Computed values

1. In₂GaAlSb₃As (Cm): r2SCAN (remark: doubtful: it includes the strain energy of another functional's geometry) alloy formation enthalpy from the Cm parent compounds In₂GaAlSb₄ and In₂GaAlAs₄ 4.146 meV per atom
2. AuZn (R3̄m): PBEsol DOS near E_F (about ±0.4 eV) 0.232 states/eV per atom, direction-averaged Drude plasma frequency 9.477 eV, bare in-plane plasma frequency ω_p,ab 9.478 eV, ω_p ∥ c 9.476 eV, bulk resistivity × MFP, directional mean 8.183 10⁻¹⁶ Ω m², ab-plane ρ × λ 8.194 10⁻¹⁶ Ω m²
3. Zn₅Se₄Te (100) surface (I4̄m2), 8.3 Å film: MACE-MPA-0 (machine-learned potential) surface energy σ 0.27 J/m²
4. W₂MoSi₆ (C222): PBEsol (remark: doubtful: it includes the strain energy of another functional's geometry) formation energy -0.44 eV per atom
5. PtS₂ (P3̄m1), two-dimensional structure, 2 layers: PBEsol electron effective mass m* 0.38 m_0
6. ZrCu₂Cd (Fm3̄m): PBE DOS near E_F (about ±0.2 eV) 0.354 states/eV per atom, ⟨v_F⟩ 5.366 10⁵ m/s
7. CrFeTe₂ (101̄0) surface (P3̄m1), 6.9 Å film: PBEsol work function 4.58 eV
8. WMo₃Te₈ (Imm2), V_Te⁰ center (site 3 of 4), 24-atom cell, from the pure elements: rVV10 formation energy E_f 2.72 eV
9. AlGa₃N₄ (P3m1): PBEsol (remark: doubtful: the cell and its end members may not have kept one structure) alloy formation enthalpy from the P63mc parent compounds AlN and GaN 5.203 meV per atom
10. Si5GeN8 (Pm), neutral N vacancy (site 8 of 8), 28-atom cell: r2SCAN (remark: doubtful) net spin magnetization integrated over the cell 0.333 μ_B, largest local spin magnetic moment μ_spin 0.059 μ_B
11. Ba2LaNbO6 (C2/m), (010) surface, 12.3 Å film: PBEsol EA 1.84 eV
12. Sb₄S₃Te₃, Br_Te center (site 1 of 3) in a sheet, 1 in 6: PET-OMat-S (machine-learned potential) substitutional energy -0.56 eV
13. PtNiGe₂ (010) surface (P2₁/m), 3.6 Å film: PBEsol work function 4.94 eV
14. TaNbN₂ (Pm), V_N⁰ center (next to 5 Ta), 24-atom cell, from the pure elements: PET-MAD-S 1.6 (machine-learned potential) formation energy E_f 2.83 eV
15. beta-Ga₂O₃ (C2/m), N_O center (site 3 of 3), 16.7% N: PBEsol net spin magnetization integrated over the cell 1 μ_B, largest local spin magnetic moment μ_spin 0.555 μ_B
16. SiGeP₂Br₂ (C2): PBE calculated VBM–CBM gap 0.73 eV
17. Sb₂S₃ (R3̄m), two-dimensional structure, 3 layers: LDA EA 5.48 eV
18. cubic VC (001) surface, 6.2 Å film: revPBE calculated VBM–CBM gap 0.00 eV [experiment: bulk VC (NaCl type, Fm-3m): band gap 0 eV (a metal, no gap)]
19. 4H hexagonal Ag (101̄0) surface, 4.9 Å film: PBEsol surface energy σ 1.02 J/m² [experiment: Ag (Fm-3m): mean surface energy 1.14 J/m² (crystal-vapor)]
20. Hf₂TiN₃ (001) surface (Immm), 14.0 Å film: PBEsol work function 3.54 eV
21. Mg₇Ge₇C₂N₁₂ (P1̄), middle pair: PET-OMat-S (machine-learned potential) pair association energy (negative favors association) 0.210 eV
22. In₂PBr (100) surface (Pmn2₁), 6.2 Å film: HSE06@PBE ionization potential (IP) 4.93 eV
23. Sn₃SiC₄ (P4̄3m), Sn_Si⁰ center, 32-atom cell: LDA mean outward relaxation of the nearest neighbours around the defect 0.227 Å, greatest distance moved by any host atom 0.227 Å
24. antifluorite Li₂S (Fm3̄m): PBE lattice parameter a 5.701 Å [experiment: a = 5.7 Å (fluorite)]